{"formula": "InGa4AsSb4", "sg": "Imm2, no. 44", "xc": "DFT (PBEsol)", "cell volume per atom [A^3/atom]": 28.4}
{"formula": "Pt3Cu4", "sg": "C2/m, no. 12", "case": "(100) face, 10.4 Å slab", "xc": "HSE06 hybrid DFT", "theoretical energy gap [eV]": 0.00}
{"formula": "MoTe2", "sg": "P-6m2, no. 187", "case": "2D sheet, 1-layer slab", "xc": "DFT-LDA", "mh* (harmonic average over directions) [m_0]": 0.658}
{"formula": "Ta2W", "sg": "I4/mmm", "case": "(001) surface, 9.8 Å film", "xc": "DFT (PBEsol)", "electron work function [eV]": 4.09}
{"formula": "Cs3KCl4", "sg": "Cmmm", "case": "neutral Cs vacancy (site 1 of 2), 32-atom cell", "xc": "r2SCAN+rVV10", "theoretical largest gap near EF [eV]": 5.433, "theoretical highest occupied to lowest unoccupied eigenvalue gap [eV]": 0.000}
{"formula": "α-cristobalite GeO2", "sg": "P41212", "observed": "GeO2 (amorphous): optical gap = 5.63 eV", "xc": "DFT (PBEsol)", "theoretical energy gap [eV]": 3.38}
{"formula": "Rb2Te5", "sg": "C2/m, no. 12", "case": "neutral Rb vacancy defect (VRb), 28-atom simulation cell, Rb-rich chemical potentials", "xc": "HSE06 hybrid DFT", "remark": "doubtful: it includes the strain energy of another functional's geometry", "defect formation energy [eV]": 2.91}
{"formula": "monoclinic GaTe", "case": "2D sheet, 1-layer slab", "xc": "DFT-LDA", "mh* (harmonic average over directions) [m_0]": 0.335}
{"formula": "Sr5In3", "sg": "Fmmm, no. 69", "case": "Sn-for-In substitution (SnIn) (site 1 of 3), sublattice concentration 1/12", "xc": "HISS", "DOS near EF (about ±0.4 eV) [states/eV per atom]": 0.706}
{"formula": "beta-Li3VF6", "case": "neutral vanadium on the Li site (site 5 of 5), 60-atom host supercell, chemical potentials taken from the elemental phases", "xc": "DFT (PBEsol)", "defect formation energy [eV]": 2.87}
{"formula": "MnAu2", "sg": "Pnma, no. 62", "case": "Mo-for-Mn substitution (MoMn), sublattice concentration 1/8", "xc": "AM05", "remark": "doubtful: it includes the strain energy of another functional's geometry", "substitutional energy [eV]": 0.95}
{"formula": "Fe7Rh", "sg": "Im-3m, no. 229", "case": "neutral Rh vacancy defect (VRh), 32-atom simulation cell, Rh-rich chemical potentials", "xc": "DFT (PBEsol)", "defect formation energy [eV]": 2.24}